First-principles data

monoclinic zirconium oxide, H at an interstitial site, charge state +1, free-carrier scattering neglected, directionally averaged by HSE06 (partly with r2SCAN force constants) + T-matrix and Boltzmann transport (remark: the same calculation in r2SCAN missed its lab check on dopants that give free carriers; the defect's scattering is probably a little low; the host's anharmonic force constants fit less well than usual) → defect concentration for a 10% reduction in lattice thermal conductivity at 300 K 3.2e+20 per cm³
rutile germanium oxide, B at an interstitial site, charge state +3, free-carrier scattering neglected, directionally averaged by r2SCAN + T-matrix and Boltzmann transport (remark: this method missed its lab check on dopants that give free carriers; the defect's scattering is probably a little low) → defect concentration for a 10% reduction in lattice thermal conductivity at 300 K 2e+19 per cm³, defect concentration for a 50% reduction in lattice thermal conductivity at 300 K 2.9e+20 per cm³
bixbyite indium sesquioxide, Fe-for-In substitution, S<sub>6</sub>-symmetric In site, charge +1, 4 unpaired electrons, free-carrier scattering excluded by r2SCAN + T-matrix and Boltzmann transport (remark: this method missed its lab check on dopants that give free carriers; the defect's scattering is probably a little low; leaves out scattering by the defect's spin or reorientation; the change in the bonds probably reaches beyond the atoms calculated) → defect concentration for a 10% reduction in lattice thermal conductivity at 300 K 9.7e+19 per cm³
ZnTe (space group F-43m), F on Te's site, charge +1, F relaxed off the site, no free-carrier scattering by PBEsol (partly with r2SCAN force constants) + T-matrix and Boltzmann transport (remark: the same calculation in r2SCAN missed its lab check on dopants that give free carriers; the defect's scattering is probably a little low) → defect concentration for a 10% reduction in lattice thermal conductivity at 300 K 2.1e+18 per cm³, defect concentration for a 50% reduction in lattice thermal conductivity at 300 K 3.2e+19 per cm³
B4 zinc(II) oxide, Sb-for-Zn substitution, defect charge +2, spin moment 1 μ<sub>B</sub>, scattering by free carriers excluded, direction-averaged by HSE06 (partly with r2SCAN force constants) + T-matrix and Boltzmann transport (remark: the same calculation in r2SCAN missed its lab check on dopants that give free carriers; the defect's scattering is probably a little low; leaves out scattering by the defect's spin or reorientation) → defect concentration for a 10% reduction in lattice thermal conductivity at 300 K 2.5e+18 per cm³, defect concentration for a 50% reduction in lattice thermal conductivity at 300 K 4.8e+19 per cm³
3C-silicon carbide (space group No. 216), Sn-for-C substitution, net charge: +2, unpaired electrons: 2, free-carrier scattering omitted by r2SCAN + T-matrix and Boltzmann transport (remark: this method missed its lab check on dopants that give free carriers; the defect's scattering is probably a little low; leaves out scattering by the defect's spin or reorientation; may not be converged in the phonon mesh; rough, as its electronic state depends on the k-points) → defect concentration for a 10% reduction in lattice thermal conductivity at 300 K 1.4e+18 per cm³, defect concentration for a 50% reduction in lattice thermal conductivity at 300 K 2.8e+19 per cm³
c-boron nitride, Zr-for-B substitution, charge-neutral, 1 unpaired spin by HSE06 (partly with r2SCAN force constants) + T-matrix and Boltzmann transport (remark: the same calculation in r2SCAN missed its lab check; leaves out scattering by the defect's spin or reorientation; from a small supercell, whose images affect the defect strongly; the force constants are rough) → defect concentration for a 10% reduction in lattice thermal conductivity at 300 K 2.1e+18 per cm³, defect concentration for a 50% reduction in lattice thermal conductivity at 300 K 3.4e+19 per cm³
zinc blende gallium(III) arsenide (space group No. 216), Ir-for-Ga substitution, q = +1, S = 1/2, no scattering by free electrons or holes by r2SCAN + T-matrix and Boltzmann transport (remark: this method missed its lab check on dopants that give free carriers; the defect's scattering is probably a little low; leaves out scattering by the defect's spin or reorientation; rough, as its electronic state depends on the k-points) → defect concentration for a 10% reduction in lattice thermal conductivity at 300 K 2e+18 per cm³, defect concentration for a 50% reduction in lattice thermal conductivity at 300 K 4.9e+19 per cm³
zinc blende ZnSe, Ge-for-Zn substitution, q = +2, no scattering by free electrons or holes by HSE06 (partly with r2SCAN force constants) + T-matrix and Boltzmann transport (remark: the same calculation in r2SCAN missed its lab check on dopants that give free carriers; the defect's scattering is probably a little low; the change in the bonds probably reaches beyond the atoms calculated) → defect concentration for a 10% reduction in lattice thermal conductivity at 300 K 3.4e+19 per cm³, defect concentration for a 50% reduction in lattice thermal conductivity at 300 K 6.1e+20 per cm³
monoclinic gallia, Sr-for-Ga substitution, direction-averaged, octahedral Ga position, defect charge -1, carrier scattering of phonons omitted by r2SCAN + T-matrix and Boltzmann transport (remark: this method missed its lab check on dopants that give free carriers; the defect's scattering is probably a little low) → defect concentration for a 10% reduction in lattice thermal conductivity at 300 K 2.4e+19 per cm³, defect concentration for a 50% reduction in lattice thermal conductivity at 300 K 4.8e+20 per cm³
diamond cubic silicon, Pd at an interstitial site, zero net charge by PBEsol (partly with r2SCAN force constants) + T-matrix and Boltzmann transport (remark: the same calculation in r2SCAN missed its lab check; rough, as an atom is too loosely held to be harmonic) → defect concentration for a 10% reduction in lattice thermal conductivity at 300 K 2.9e+18 per cm³, defect concentration for a 50% reduction in lattice thermal conductivity at 300 K 5.4e+19 per cm³
alpha-germanium, Co at an interstitial site, net charge: +1, unpaired electrons: 2, free-carrier scattering omitted by HSE06 (partly with r2SCAN force constants) + T-matrix and Boltzmann transport (remark: the same calculation in r2SCAN missed its lab check on dopants that give free carriers; leaves out scattering by the defect's spin or reorientation) → defect concentration for a 10% reduction in lattice thermal conductivity at 300 K 4.1e+19 per cm³, defect concentration for a 50% reduction in lattice thermal conductivity at 300 K 7.1e+20 per cm³
ZB indium(III) phosphide, Au at an interstitial site, q = +1, no scattering by free electrons or holes by HSE06 (partly with r2SCAN force constants) + T-matrix and Boltzmann transport (remark: the same calculation in r2SCAN missed its lab check on dopants that give free carriers; the defect's scattering is probably a little low; rough, as an atom is too loosely held to be harmonic) → defect concentration for a 10% reduction in lattice thermal conductivity at 300 K 6.6e+17 per cm³, defect concentration for a 50% reduction in lattice thermal conductivity at 300 K 1.3e+19 per cm³